Calculated properties

Within DFT (r2SCAN), cubic V (space group Im-3m, #229) (remark: run without spin, though r2SCAN would give the crystal moments) is found to have an a of 2.986 Å. In experiments on it, a = 3.03 Å (bcc).

Within HSE06 on r²SCAN+rVV10 geometries, (Lu, Ta) co-doped monoclinic ZrO2 (P21/c) with 6.25% Lu and 6.25% Ta on the cation sites (stress-free, one quasi-random Zr28Lu2Ta2O64 cell) (remark: not checked against measurements) is found to have a shift of the highest occupied level from its position in the polar Pca2_1 phase, using anion alignment of -0.01 eV and a CBM relative to the polar Pca21 phase's CBM, anion-aligned of -0.17 eV.

Within r²SCAN+rVV10, gadolinium-doped tetragonal Hf0.5Zr0.5O2 (space group P42/nmc) with Gd on 6.25% of its cation sites and compensating vacancies on 1.56% of its O sites (clamped to the polar phase's (001) plane at +1% biaxial strain, in its own lowest orientation, one quasi-random Hf15Zr15Gd2O63 cell) (remark: this method missed its lab check; the tetragonal cell is distorted, and is tetragonal only on average) is found to have a mean static dielectric constant at fixed strain of 31.9, a static ε^S_33 in the film frame, with the fourfold axis in the film plane of 38.0, a lowest eigenvalue of the clamped static dielectric tensor of 20.7, an intermediate principal static dielectric constant (strain-clamped) of 36.3 and a largest eigenvalue of the static dielectric tensor at fixed strain of 38.7.

One impact of a neutral 25 eV Ar atom on MoS2 monolayer (incident along the normal, aimed at a point 0.1 Å from the highest Mo atom, on a line that passes 1.77 Å from S at the top and 1.80 Å from S at the top, slab at 0 K, depths below the host's highest atom, negative above it) was studied in r²SCAN molecular dynamics (remark: one trajectory, not a mean), where its ΔPE at 1.2 fs equals -0.02 eV, its ΔPE at 7.1 fs equals 0.16 eV, its ΔPE at 13.1 fs equals 1.35 eV, its ΔPE at 19.4 fs equals 5.79 eV, its ΔPE at 27 fs equals 13.33 eV and its ΔPE at 38.4 fs equals 17.53 eV.

Within DFT (r2SCAN), an Ir atom dissolved interstitially in amorphous Ta4N5 (relaxed from the largest voids, mean over sites) (remark: a learned potential made the glass) is found to have a QTAIM charge of Ir at the equilibrium position of -0.54 e, a Bader volume of Ir at rest of 19.9 Å3, a m_Ir at the local minimum of 0.0 μB and a minimum interatomic distance to Ir at its resting site of 2.08 Å.

the antipolar Pbca phase of Hf0.5Zr0.5O2 with Gd and Ta substituted on 6.25% and 6.25% of the cation sites, respectively (stress-free, one quasi-random Hf14Zr14Gd2Ta2O64 cell) was studied in DFT (LDA) (remark: not checked against measurements), where its minimum pseudocubic lattice parameter equals 4.984 Å, its pseudocubic lattice parameter b_pc, with a_pc ≤ b_pc ≤ c_pc equals 5.031 Å and its largest of the three pseudocubic cell lengths equals 5.200 Å.

Cu (fcc) sigma-9 (114)[1-10] symmetric tilt boundary containing Al (one solute atom per 1.08 nm²) was studied in DFT (PBEsol) (remark: only its sign in r2SCAN was checked against measurements), where its effect of solute on work of separation, per solute atom, Rice-Wang (positive = cohesion-enhancing, negative = embrittling), ground-state solute site on either fracture surface equals -0.08 eV.

Interstitial nitrogen in monoclinic ZrHfO4 (space group Pc, #7) (polar orthorhombic phase, Hf and Zr in alternate (001) planes, charge 0, spin 1/2, about C1 symmetry) was studied in r²SCAN on HSE06 geometries, where its total spin population on the Hf atoms equals 0.01 electrons, its total spin population on the N atoms equals 0.68 electrons, its total spin population on the O atoms equals 0.31 electrons and its total spin population on the Zr atoms equals 0.00 electrons.

Within transition-state theory on ωB97M-V//r²SCAN+rVV10, bis(ethylcyclopentadienyl)ruthenium adsorbed on a full inhibitor layer of butanethiol (bound by BuSH + OH* → C4H9S* + H2O; 3.1 per nm²) on amorphous Ta2O5 with 4.7 OH per nm² (1.27 nm² cell) (remark: not checked against measurements; one patch of a glass that a learned potential made; the slab has a lower form; with estimated vibrations) is found to have an Arrhenius E_a for molecular desorption at 250 °C of 0.89 eV, a log10[k_des,mol (s⁻¹)] at 150 °C of 7.6, a log10[k_des,mol (s⁻¹)] at 250 °C of 9.7 and a log10[k_des,mol (s⁻¹)] at 350 °C of 11.0.

Within r²SCAN+rVV10, monoclinic P21/c HfO2 with 6.25% cation-site Sc doping and 1.56% of O sites vacant for charge compensation (clamped to the polar phase's (111) plane at -3% biaxial strain, in its own lowest orientation, one quasi-random Hf30Sc2O63 cell) (remark: the monoclinic phase is strongly distorted) is found to have a mean net Bader charge of Sc of 2.10 e, a mean net Bader charge of Hf of 2.72 e and a mean net Bader charge of O of -1.36 e.

Within optB88-vdW//rev-vdW-DF2, SiH3I* → SiH3* + I* on Si-terminated C54-TiSi2(111) (15.4 preadsorbed Si/nm²) (1.36 nm² cell) (remark: the same calculation in rev-vdW-DF2 missed its lab check on clean surfaces' barriers; the surface itself rearranges; the layer rearranges into a lower form than its reference; the layer is metastable) is found to have a reverse barrier height, E_b,rev, from products at infinite separation on the surface of 2.18 eV.

the aqueous cleavage of the Si-O bond of Si(OH)3-OB(OH)3⁻ (a cluster model of borosilicate glass) by acid hydrolysis with H3O⁺ (3 further explicit waters, etchant at 1 mol/L, associative path) was studied in r²SCAN-D4/SMD//B3LYP-D4 (remark: this method missed its lab check), where its relative Gibbs energy of the pre-reactive complex (25 °C, separated reactants as zero) equals -26.2 kJ mol⁻¹, its ΔG‡(TS1) vs. separated reactants (Si–O formation, 25 °C) equals 35.9 kJ mol⁻¹, its ΔG_IM relative to the sum of the isolated reactants (adduct intermediate, T = 25 °C) equals 29.0 kJ mol⁻¹, its free energy of the second transition state (Si–O bond breaking and 2 hydrogen transfers) with respect to the isolated reactants at 25 °C equals 33.1 kJ mol⁻¹ and its G_rel of the product complex (25 °C, reference: infinitely separated reactants) equals -14.0 kJ mol⁻¹.